bismuth arsenate in No. 11 was studied in r2SCAN+rVV10, where its self-trapped hole level depth equals 1.36 eV and its E<sub>ST</sub>(h⁺) equals 0.25 eV. Al<sub>7</sub>GeV<sub>7</sub>BO<sub>28</sub> in No. 1 was studied in HSE06, where its calculated direct band gap equals 2.81 eV, its mass per unit volume equals 3.64 g/cm3 and its energy above the convex hull of competing phases equals 81 meV atom⁻¹.